DFT results

compound, case, functional, remark, highest overall climb for the wall to pass the defect (easier direction) [eV], highest overall climb for the wall to pass the defect (harder direction) [eV], barrier for the same area of wall without the defect [eV]
Mg substituting for Al paired with O substituting for N at the 180° domain wall on (101̄0) in wurtzite AlN, "zigzag inversion domain wall IDB*, charge 0, defect on sites (0.333, 0.667, 0) and (-0.333, 0.333, 0) of the non-polar prototype cell, one defect in every 185 Å² of wall plane, wall held planar throughout its motion", LDA on r²SCAN+rVV10 geometries, not checked against measurements, 6.012, 6.012, 5.791